First-principles data

Within HSE06 on r2SCAN geometries, an O atom (bonded to 2 Ga and 1 Zn; 3.40 Å from the defect) at an O vacancy (charge 0; the missing O was bonded to 1 In, 1 Ga and 1 Zn; nearest metals Zn at 1.7 Å, In at 2.0 Å, Ga at 2.6 Å, Zn at 3.2 Å and Ga at 3.6 Å) in amorphous In-Ga-Zn oxide (In:Ga:Zn = 1:3:2) (remark: such values missed their lab check; a learned potential made the glass) is found to have a quadrupole coupling C_Q of ¹⁷O of 3.88 MHz.
Within r2SCAN meta-GGA, an O atom (bonded to 1 In and 2 Ga; 3.46 Å from the defect) at an O vacancy holding one H (charge -1; as H on metal; the missing O was bonded to 3 In and 1 Ga; nearest metals Ga at 1.7 Å, In at 1.8 Å, In at 2.5 Å, Ga at 3.6 Å and Ga at 3.7 Å) in amorphous InGaO_x (In/Ga = 1/1) (remark: such values missed their lab check; a learned potential made the glass; metals trap two of the electrons, and in HSE06 such forms are almost never as stable as charge +1) is found to have a quadrupole coupling C_Q of ¹⁷O of 4.70 MHz and a field-gradient asymmetry η of 0.15.
An O atom (of a hydroxyl; neighbours Zn at 2.01 Å (which has 4 O), Ga at 2.09 Å (5 O), In at 2.25 Å (6 O); H at 0.990 Å; 0.99 Å from the defect) at interstitial H (charge -1; as a hydroxyl; nearest metals Zn at 2.4 Å, Ga at 2.4 Å, Ga at 2.5 Å, Ga at 2.6 Å and In at 2.7 Å) in low-density a-InGaZnO4 model with ρ = 5.53 g·cm⁻³ was studied in HSE06 on r2SCAN geometries (remark: such values missed their lab check; a learned potential made the glass; metals trap two of the electrons, and in HSE06 such forms are almost never as stable as charge +1; includes a lasting rearrangement of the glass), where its quadrupole coupling C_Q of ¹⁷O equals -3.94 MHz and its field-gradient asymmetry η equals 0.35.
An O atom (bonded to 2 In and 1 Zn at 1.91 to 2.09 Å) in In-Ga-Zn oxide (amorphous, 5:1:6 metal atomic ratio) (defect-free, quenched sample 2) was studied in LAK on r2SCAN geometries (remark: such values missed their lab check; a learned potential made the glass), where its quadrupole coupling C_Q of ¹⁷O equals 3.31 MHz.
An O atom (bonded to 2 In and 2 Zn; 3.02 Å from the defect) at an O vacancy holding one H (charge +1; as H on metal; the missing O was bonded to 2 In and 1 Ga; nearest metals Ga at 1.6 Å, In at 2.1 Å, In at 2.9 Å, In at 3.1 Å and Ga at 3.2 Å) in In-Ga-Zn oxide (amorphous, 4:2:3 metal atomic ratio) was studied in r2SCAN meta-GGA (remark: such values missed their lab check; a learned potential made the glass), where its quadrupole coupling C_Q of ¹⁷O equals -3.33 MHz and its field-gradient asymmetry η equals 0.62.
Within HSE06 on r2SCAN geometries, an O atom (bonded to 2 Ga and 1 Zn; 2.53 Å from the defect) at an O vacancy holding two H (charge 0; as two H on metals; the missing O was bonded to 2 Ga and 2 Zn; nearest metals Ga at 1.9 Å, Zn at 2.3 Å, Zn at 2.7 Å, Zn at 3.0 Å and Ga at 3.0 Å) in amorphous GaZnO_x (Ga/Zn = 1/1) (remark: such values missed their lab check; a learned potential made the glass) is found to have a quadrupole coupling C_Q of ¹⁷O of 4.78 MHz.
Within HSE06 on r2SCAN geometries, an O atom (bonded to 2 In and 2 Zn; 2.78 Å from the defect) at an O vacancy holding one H (charge +1; as H on metal; the missing O was bonded to 1 In and 3 Zn; nearest metals Zn at 1.9 Å, Zn at 1.9 Å, Zn at 1.9 Å, In at 2.4 Å and Zn at 3.4 Å) in amorphous In-Ga-Zn oxide (In:Ga:Zn = 1:1:4) (remark: such values missed their lab check; a learned potential made the glass; the sign means little, as η is near 1) is found to have a quadrupole coupling C_Q of ¹⁷O of -2.21 MHz.
Within r2SCAN meta-GGA, an O atom (bonded to 2 In and 2 Zn; 3.45 Å from the defect) at interstitial H (charge +1; as a hydroxyl; nearest metals In at 2.6 Å, Zn at 2.7 Å, In at 2.7 Å, In at 2.7 Å and In at 2.8 Å) in In-Ga-Zn oxide (amorphous, 2:1:2 metal atomic ratio) (remark: such values missed their lab check; a learned potential made the glass) is found to have a quadrupole coupling C_Q of ¹⁷O of -1.64 MHz and a field-gradient asymmetry η of 0.84.
Within r2SCAN meta-GGA, an O atom (of a hydroxyl; neighbours Ga at 1.90 Å (which has 4 O), Zn at 2.00 Å (4 O); H at 0.974 Å; 0.97 Å from the defect) at interstitial H (charge -1; as a hydroxyl; nearest metals Ga at 2.4 Å, Zn at 2.7 Å, Ga at 2.8 Å, Zn at 2.8 Å and Zn at 3.0 Å) in amorphous In-Ga-Zn oxide (In:Ga:Zn = 3:1:1) (remark: such values missed their lab check; a learned potential made the glass; it may ionize in a larger cell; metals trap two of the electrons, and in HSE06 such forms are almost never as stable as charge +1; includes a lasting rearrangement of the glass; the sign means little, as η is near 1) is found to have a quadrupole coupling C_Q of ¹⁷O of 6.57 MHz and a field-gradient asymmetry η of 0.91.
An O atom (bonded to 2 Ga at 1.77 to 1.80 Å) in amorphous Ga2O3 (defect-free, quenched sample 4) was studied in HSE06 on r2SCAN geometries (remark: such values missed their lab check; a learned potential made the glass), where its quadrupole coupling C_Q of ¹⁷O equals -4.52 MHz.
Within r2SCAN with semicore states, an O atom (bonded to 3 In and 1 Zn at 1.99 to 2.17 Å) in amorphous In-Zn oxide (In:Zn = 1:2) (defect-free, quenched sample 1) (remark: such values missed their lab check; a learned potential made the glass) is found to have a quadrupole coupling C_Q of ¹⁷O of 2.15 MHz.
An O atom (bonded to 1 In, 2 Ga and 1 Zn; 3.35 Å from the defect) at interstitial H (charge +1; as a hydroxyl; nearest metals Zn at 2.5 Å, In at 2.7 Å, In at 2.7 Å, In at 2.7 Å and Zn at 2.9 Å) in amorphous In-Ga-Zn oxide (In:Ga:Zn = 2:1:3) was studied in HSE06 on r2SCAN geometries (remark: such values missed their lab check; a learned potential made the glass; includes a lasting rearrangement of the glass), where its quadrupole coupling C_Q of ¹⁷O equals 2.26 MHz.
Within HSE06 on r2SCAN geometries, an O atom (bonded to 4 Zn; 2.97 Å from the defect) at an O vacancy holding one H (charge +1; as H on metal; the missing O was bonded to 1 Ga and 3 Zn; nearest metals Zn at 1.7 Å, Zn at 1.9 Å, Zn at 2.2 Å, Ga at 2.9 Å and Zn at 2.9 Å) in In-Ga-Zn oxide (amorphous, 1:3:6 metal atomic ratio) (remark: such values missed their lab check; a learned potential made the glass) is found to have a quadrupole coupling C_Q of ¹⁷O of 1.81 MHz.
Within LAK on r2SCAN geometries, an O atom (bonded to 4 In; 3.02 Å from the defect) at interstitial H (charge +1; as a hydroxyl; nearest metals In at 2.6 Å, Ga at 2.6 Å, In at 2.6 Å, Ga at 2.6 Å and In at 2.9 Å) in In-Ga-Zn oxide (amorphous, 2:1:1 metal atomic ratio) (remark: such values missed their lab check; a learned potential made the glass; includes a lasting rearrangement of the glass) is found to have a quadrupole coupling C_Q of ¹⁷O of -2.47 MHz.
An O atom (bonded to 4 In at 2.07 to 2.32 Å) in In-Ga-Zn oxide (amorphous, 2:2:1 metal atomic ratio) (defect-free, quenched sample 4) was studied in r2SCAN meta-GGA (remark: such values missed their lab check; a learned potential made the glass), where its quadrupole coupling C_Q of ¹⁷O equals 3.15 MHz and its field-gradient asymmetry η equals 0.56.
An O atom (bonded to 2 In and 1 Ga at 1.86 to 2.17 Å) in amorphous In-Ga oxide (In:Ga = 3:1) (defect-free, quenched sample 4) was studied in r2SCAN meta-GGA (remark: such values missed their lab check; a learned potential made the glass), where its quadrupole coupling C_Q of ¹⁷O equals 5.62 MHz and its field-gradient asymmetry η equals 0.48.
Within r2SCAN meta-GGA, an O atom (bonded to 1 In and 2 Ga at 1.84 to 2.07 Å) in amorphous In-Ga-Zn oxide (In:Ga:Zn = 1:4:1) (defect-free, quenched sample 1) (remark: such values missed their lab check; a learned potential made the glass) is found to have a quadrupole coupling C_Q of ¹⁷O of 4.90 MHz and a field-gradient asymmetry η of 0.57.
An O atom (bonded to 3 In; 3.56 Å from the defect) at an O vacancy (charge +2; the missing O was bonded to 3 In; nearest metals In at 2.2 Å, In at 2.6 Å, In at 2.7 Å, In at 3.4 Å and In at 3.7 Å) in amorphous In2O3 was studied in LAK on r2SCAN geometries (remark: such values missed their lab check; a learned potential made the glass; includes a lasting rearrangement of the glass), where its quadrupole coupling C_Q of ¹⁷O equals 4.44 MHz.
An O atom (bonded to 5 Zn; to 4 Zn without the defect; 2.64 Å from the defect) at an O vacancy (charge 0; the missing O was bonded to 1 In and 3 Zn; nearest metals Zn at 1.7 Å, In at 1.9 Å, Zn at 1.9 Å, Zn at 2.2 Å and Zn at 3.0 Å) in amorphous InZnO_x (In/Zn = 1/3) was studied in r2SCAN meta-GGA (remark: such values missed their lab check; a learned potential made the glass; it may ionize in a larger cell), where its quadrupole coupling C_Q of ¹⁷O equals -2.91 MHz and its field-gradient asymmetry η equals 0.85.
Within HSE06 on r2SCAN geometries, an O atom (bonded to 3 In and 1 Ga at 1.87 to 2.43 Å) in In-Ga-Zn oxide (amorphous, 10:1:1 metal atomic ratio) (defect-free, quenched sample 2) (remark: such values missed their lab check; a learned potential made the glass) is found to have a quadrupole coupling C_Q of ¹⁷O of 4.31 MHz.
Within r2SCAN meta-GGA, an O atom (bonded to 1 In and 2 Ga; 3.54 Å from the defect) at interstitial H (charge -1; as a hydroxyl; nearest metals Ga at 2.4 Å, In at 2.5 Å, Ga at 2.6 Å, In at 2.6 Å and In at 2.7 Å) in amorphous InGaO_x (In/Ga = 2/1) (remark: such values missed their lab check; a learned potential made the glass; metals trap two of the electrons, and in HSE06 such forms are almost never as stable as charge +1) is found to have a quadrupole coupling C_Q of ¹⁷O of -4.04 MHz and a field-gradient asymmetry η of 0.65.
An O atom (bonded to 2 In and 2 Zn at 1.96 to 2.52 Å) in amorphous InZnO_x (In/Zn = 2/1) (defect-free, quenched sample 2) was studied in r2SCAN with semicore states (remark: such values missed their lab check; a learned potential made the glass), where its quadrupole coupling C_Q of ¹⁷O equals 2.69 MHz.
Within r2SCAN with semicore states, an O atom (bonded to 1 In, 1 Ga and 1 Zn at 1.81 to 2.05 Å) in In-Ga-Zn oxide (amorphous, 1:1:2 metal atomic ratio) (defect-free, quenched sample 6) (remark: such values missed their lab check; a learned potential made the glass) is found to have a quadrupole coupling C_Q of ¹⁷O of 4.68 MHz.
Within r2SCAN meta-GGA, an O atom (bonded to 3 Ga at 1.86 to 1.88 Å) in amorphous GaZnO_x (Ga/Zn = 5/1) (defect-free, quenched sample 1) (remark: such values missed their lab check; a learned potential made the glass) is found to have a quadrupole coupling C_Q of ¹⁷O of 5.49 MHz and a field-gradient asymmetry η of 0.55.